According to DFT-r2SCAN, a N interstitial (N_i) in monoclinic HfZr4O [C2/c] has a N–host binding energy for a single guest atom of 4.21 eV, a relaxation volume of one N interstitial of 1.9 Å3 and a M_tot(host cell + one N atom) − M_tot(host cell) of 0.00 μB.